Calculated properties

NiRu2PtAl4 in R-3m by r2SCAN meta-GGA -> Ni 3d orbital occupancy per atom 8.9, band center ε_3d − E$_F$ of occupied Ni states -2.77 eV, Ru 4d orbital occupancy per atom 7.8, band center ε_4d − E$_F$ of occupied Ru states -2.96 eV, Pt 5d orbital occupancy per atom 9.0, band center ε_5d − E$_F$ of occupied Pt states -5.11 eV
CsZnInI$_4$ in No. 11 by r²SCAN+rVV10 -> Cs 5p orbital occupancy per atom 6.0, Cs 5p-band center vs. VBM (occupied states) -8.13 eV, Zn 3d orbital occupancy per atom 10, Zn 3d-band center vs. VBM (occupied states) -6.69 eV, In 5s orbital occupancy per atom 2.0, In 5s-band center vs. VBM (occupied states) -2.71 eV
SrRhBi2 in P4/nmm by r²SCAN+rVV10 -> Rh 4d orbital occupancy per atom 8.5, band center ε_4d − E$_F$ of occupied Rh states -2.52 eV, Bi 6s orbital occupancy per atom 1.8, band center ε_6s − E$_F$ of occupied Bi states -11.05 eV, Bi 6p orbital occupancy per atom 3.6, band center ε_6p − E$_F$ of occupied Bi states -2.69 eV
NiCu$_5$In$_2$ in No. 123 by r2SCAN meta-GGA -> In 5p orbital occupancy per atom 2.8, band center ε_5p − E$_F$ of occupied In states -3.86 eV
Ta3Nb2In in C2/m by r2SCAN meta-GGA -> In 5p orbital occupancy per atom 2.4, band center ε_5p − E$_F$ of occupied In states -2.81 eV
C14H28N2O12Zn in P-1 by r²SCAN+rVV10 -> C 2p orbital occupancy per atom 2.7, C 2p-band center vs. VBM (occupied states) -4.85 eV, O 2p orbital occupancy per atom 5.0, O 2p-band center vs. VBM (occupied states) -3.37 eV
ordered NbW$_{0.75}$Mo$_{0.25}$ in No. 47 by r2SCAN meta-GGA -> Nb 4d orbital occupancy per atom 4.2, band center ε_4d − E$_F$ of occupied Nb states -2.11 eV, W 5d orbital occupancy per atom 4.9, band center ε_5d − E$_F$ of occupied W states -2.01 eV, Mo 4d orbital occupancy per atom 5.3, band center ε_4d − E$_F$ of occupied Mo states -1.95 eV
AcAg2Ge2 in I4/mmm by r2SCAN meta-GGA -> Ac 6d orbital occupancy per atom 2.2, band center ε_6d − E$_F$ of occupied Ac states -3.00 eV, Ac 5f orbital occupancy per atom 0.4, band center ε_5f − E$_F$ of occupied Ac states -3.58 eV, Ag 4d orbital occupancy per atom 9.7, band center ε_4d − E$_F$ of occupied Ag states -5.22 eV
Bi2FeF8 in C2/m by r²SCAN+U+rVV10 -> F 2p orbital occupancy per atom 5.6, F 2p-band center vs. VBM (occupied states) -4.65 eV
La$_2$Ni$_{16}$Cu in No. 160 by r2SCAN meta-GGA -> Cu 3d orbital occupancy per atom 9.7, band center ε_3d − E$_F$ of occupied Cu states -2.96 eV
Y$_3$Ga$_2$Si$_3$ in No. 63 by r2SCAN meta-GGA -> Y 4d orbital occupancy per atom 2.2, band center ε_4d − E$_F$ of occupied Y states -2.33 eV, Ga 4s orbital occupancy per atom 1.0, band center ε_4s − E$_F$ of occupied Ga states -7.83 eV, Ga 4p orbital occupancy per atom 2.3, band center ε_4p − E$_F$ of occupied Ga states -3.65 eV
Pr$_2$Zn$_{17}$ in No. 166 by r2SCAN meta-GGA -> Pr 5d orbital occupancy per atom 3.3, band center ε_5d − E$_F$ of occupied Pr states -2.06 eV, Zn 3d orbital occupancy per atom 10, band center ε_3d − E$_F$ of occupied Zn states -7.68 eV
CuTi$_2$S$_4$ in No. 166 by r2SCAN meta-GGA -> Cu 3d orbital occupancy per atom 9.6, band center ε_3d − E$_F$ of occupied Cu states -2.92 eV, Ti 3d orbital occupancy per atom 2.7, band center ε_3d − E$_F$ of occupied Ti states -3.25 eV, S 3p orbital occupancy per atom 4.7, band center ε_3p − E$_F$ of occupied S states -4.03 eV
Ba$_2$AuGe$_3$ in No. 187 by r2SCAN meta-GGA -> Ba 5p orbital occupancy per atom 6.0, band center ε_5p − E$_F$ of occupied Ba states -13.62 eV, Au 5d orbital occupancy per atom 9.7, band center ε_5d − E$_F$ of occupied Au states -4.72 eV, Ge 4s orbital occupancy per atom 1.6, band center ε_4s − E$_F$ of occupied Ge states -8.22 eV
Sc$_4$AuSnO in No. 63 by r2SCAN meta-GGA -> Sc 3d orbital occupancy per atom 1.8, band center ε_3d − E$_F$ of occupied Sc states -2.03 eV, Au 5d orbital occupancy per atom 9.5, band center ε_5d − E$_F$ of occupied Au states -4.97 eV, Sn 5s orbital occupancy per atom 1.4, band center ε_5s − E$_F$ of occupied Sn states -7.86 eV
SrYPt2As2 in P63/mmc by r2SCAN meta-GGA -> As 4p orbital occupancy per atom 4.0, band center ε_4p − E$_F$ of occupied As states -3.42 eV
C$_{16}$H$_{11}$Cl$_7$CoN$_3$ in No. 2 by r²SCAN+rVV10 -> Co 3d orbital occupancy per atom 7.4, Co 3d-band center vs. VBM (occupied states) -1.34 eV, C 2p orbital occupancy per atom 2.7, C 2p-band center vs. VBM (occupied states) -5.40 eV, N 2p orbital occupancy per atom 3.4, N 2p-band center vs. VBM (occupied states) -5.40 eV
Rh$_4$ZnGa$_3$ in No. 166 by r2SCAN meta-GGA -> Rh 4d orbital occupancy per atom 8.5, band center ε_4d − E$_F$ of occupied Rh states -2.83 eV, Zn 3d orbital occupancy per atom 10, band center ε_3d − E$_F$ of occupied Zn states -7.44 eV, Ga 4s orbital occupancy per atom 1.0, band center ε_4s − E$_F$ of occupied Ga states -7.91 eV
V$_4$C$_2$As in No. 62 by r2SCAN meta-GGA -> As 4p orbital occupancy per atom 3.7, band center ε_4p − E$_F$ of occupied As states -4.76 eV
CaCoRhGe$_2$ in No. 119 by r2SCAN meta-GGA -> Co 3d orbital occupancy per atom 8.0, band center ε_3d − E$_F$ of occupied Co states -1.68 eV, Rh 4d orbital occupancy per atom 8.5, band center ε_4d − E$_F$ of occupied Rh states -3.14 eV, Ge 4s orbital occupancy per atom 1.5, band center ε_4s − E$_F$ of occupied Ge states -9.24 eV
Mg$_8$Pd$_2$Ag in No. 8 by r2SCAN meta-GGA -> Pd 4d orbital occupancy per atom 9.7, band center ε_4d − E$_F$ of occupied Pd states -3.24 eV, Ag 4d orbital occupancy per atom 9.9, band center ε_4d − E$_F$ of occupied Ag states -5.57 eV
Ce$_2$TaIr$_4$Si$_3$ in No. 115 by r2SCAN meta-GGA -> Ce 5d orbital occupancy per atom 2.4, band center ε_5d − E$_F$ of occupied Ce states -2.80 eV, Ce 4f orbital occupancy per atom 1.1, band center ε_4f − E$_F$ of occupied Ce states -0.59 eV, Ta 5d orbital occupancy per atom 3.9, band center ε_5d − E$_F$ of occupied Ta states -3.00 eV
La$_2$Ru$_3$ in No. 43 by r2SCAN meta-GGA -> La 5d orbital occupancy per atom 2.1, band center ε_5d − E$_F$ of occupied La states -2.23 eV, La 4f orbital occupancy per atom 0.2, band center ε_4f − E$_F$ of occupied La states -1.67 eV, Ru 4d orbital occupancy per atom 7.2, band center ε_4d − E$_F$ of occupied Ru states -2.49 eV
YScIn$_2$ in No. 123 by r2SCAN meta-GGA -> Y 4d orbital occupancy per atom 2.3, band center ε_4d − E$_F$ of occupied Y states -1.88 eV, Sc 3d orbital occupancy per atom 1.8, band center ε_3d − E$_F$ of occupied Sc states -1.36 eV, In 5s orbital occupancy per atom 1.1, band center ε_5s − E$_F$ of occupied In states -5.82 eV
Sc$_5$NiGa$_4$ in No. 123 by r2SCAN meta-GGA -> Sc 3d orbital occupancy per atom 1.9, band center ε_3d − E$_F$ of occupied Sc states -2.01 eV, Ni 3d orbital occupancy per atom 8.8, band center ε_3d − E$_F$ of occupied Ni states -2.11 eV, Ga 4s orbital occupancy per atom 1.2, band center ε_4s − E$_F$ of occupied Ga states -6.77 eV
HfNbAs$_2$Te$_2$ in No. 44 by r2SCAN meta-GGA -> Hf 5d orbital occupancy per atom 3.1, band center ε_5d − E$_F$ of occupied Hf states -3.39 eV, Nb 4d orbital occupancy per atom 4.2, band center ε_4d − E$_F$ of occupied Nb states -3.17 eV, As 4s orbital occupancy per atom 1.7, band center ε_4s − E$_F$ of occupied As states -11.24 eV
Zr$_2$FeGa$_8$ in No. 123 by r2SCAN meta-GGA -> Zr 4d orbital occupancy per atom 3.3, band center ε_4d − E$_F$ of occupied Zr states -2.91 eV, Fe 3d orbital occupancy per atom 7.0, band center ε_3d − E$_F$ of occupied Fe states -2.20 eV, Ga 4s orbital occupancy per atom 1.1, band center ε_4s − E$_F$ of occupied Ga states -6.94 eV
Sr2Ti2Sb2OF2 in I4/mmm by r2SCAN meta-GGA -> Ti 3d orbital occupancy per atom 2.7, band center ε_3d − E$_F$ of occupied Ti states -2.49 eV, Sb 5s orbital occupancy per atom 1.7, band center ε_5s − E$_F$ of occupied Sb states -9.55 eV, Sb 5p orbital occupancy per atom 4.2, band center ε_5p − E$_F$ of occupied Sb states -2.55 eV
KBi(CO$_3$)$_2$ in No. 15 by r2SCAN meta-GGA -> K 3p orbital occupancy per atom 6.0, K 3p-band center vs. VBM (occupied states) -11.26 eV, Bi 6s orbital occupancy per atom 1.9, Bi 6s-band center vs. VBM (occupied states) -8.06 eV, Bi 6p orbital occupancy per atom 1.2, Bi 6p-band center vs. VBM (occupied states) -4.55 eV
Lu$_3$PtAl$_3$Si$_2$ in No. 189 by r2SCAN meta-GGA -> Al 3p orbital occupancy per atom 2.2, band center ε_3p − E$_F$ of occupied Al states -4.24 eV, Si 3p orbital occupancy per atom 3.0, band center ε_3p − E$_F$ of occupied Si states -3.55 eV
Y$_2$Ru$_5$GeB$_2$ in No. 127 by r2SCAN meta-GGA -> Ge 4p orbital occupancy per atom 2.8, band center ε_4p − E$_F$ of occupied Ge states -3.59 eV, B 2p orbital occupancy per atom 2.4, band center ε_2p − E$_F$ of occupied B states -3.59 eV
BaCrCoP2 in I-4m2 by r2SCAN meta-GGA -> P 3p orbital occupancy per atom 4.2, band center ε_3p − E$_F$ of occupied P states -3.58 eV